DFT results

an O vacancy with added OH near the interface of SiO2 on Si(001) (model 2), 0.8 Å into the Si from interface 1 | HSE06 (remark: one site in one model; a lower structure may be missing; not checked against measurements) | ΔE_rxn for passivation against H2 and O2 molecules at a mid-gap E_F of Si (negative exothermic) -3.17 eV | ΔE_pass (from H2O, 1/2 H2 released, E_F at Si midgap, negative if exothermic) -0.56 eV
O vacancy with added H and OH near the interface of SiO2 on Si0.5Ge0.5(001) strained to Si, 0.3 Å into the Si0.5Ge0.5 from interface 1 | HISS (remark: one site in one model; a lower structure may be missing; not checked against measurements) | passivation reaction energy (negative if exothermic) exchanging atoms with H2 molecules and O2 molecules at a Fermi level at mid-gap of Si0.5Ge0.5 -4.17 eV | passivation reaction energy (negative if exothermic) from H2O (Fermi level at mid-gap of Si0.5Ge0.5) -1.41 eV